Calculated properties

Compound, Symmetry, System, Theory, Remark, top zone-centre optical mode [cm-1], experimental value
magnesium vanadium fluoride MgV2F6, No. 12, -, r²SCAN+D3(BJ), not the ground state; without LO-TO splitting, 488, -
Ti2CuGe, P4/mmm, "+1% biaxial strain in the (001) plane, other dimensions held", HSE, "doubtful: differences from other cells or methods may come from unequal k-meshes, smearings or other settings; without LO-TO splitting", 324, -
ZrSi2C3, No. 44, -1.5% uniaxial strain along [010], r²SCAN, without LO-TO splitting, 798, -
NiAs-type TiSe, No. 194, -2% biaxial strain in the (11-20) plane, r²SCAN, without LO-TO splitting, 283, -
TlAuI2, C2/m, +0.5% uniaxial strain along [001], r²SCAN, without LO-TO splitting, 197, -
rubidium thallium barium chloride RbTlBa2Cl6, No. 146, -, PET-OMAD-S (machine-learned potential), without LO-TO splitting, 211, -
Ga7P2As3Sb2, R3m, -, PET-MAD-S 1.6 (machine-learned potential), without LO-TO splitting, 362, -
In3AlPAs3, R3m, -3% uniaxial strain along [1-100], HSE, without LO-TO splitting, 370, -
yellow HgI2, No. 36, at 1 GPa, r²SCAN+D3(BJ), without LO-TO splitting, 193, "HgI2 (red, P42/nmc) at ambient pressure: highest zone-centre phonon = 144 cm⁻¹ (single crystal, B1g mode; some weaker modes not observed, Raman)"
Ce2O2Se, No. 164, on the lattice of Yb2O2Se, MACE-MPA-0 (machine-learned potential), doubtful: it relaxed to a cell whose proportions differ from the given one's by over 8%; without LO-TO splitting, 361, -
beryllium gallium aluminum telluride BeGaAlTe4, No. 82, -, r²SCAN, without LO-TO splitting, 445, -
magnesium cadmium mercury telluride MgCdHgTe3, No. 8, -, PET-MAD-S 1.6+D3(BJ) (machine-learned potential), without LO-TO splitting, 257, -